Computed values

Compound & Space group & Case & Theory & Remark & CBM effective mass [m₀] & experiment \\
\hline
CaTlScN₂ & R3m, No. 160 & - & PBE & doubtful & 2.08 & - \\
anatase-type SnO2 & I41/amd & +2.4% biaxial strain in the (001) plane, other dimensions held & revPBE+D3(BJ) & - & 0.22 & unstrained SnO2 (P42/mnm): electron mass = 0.3 m_e (density-of-states) \\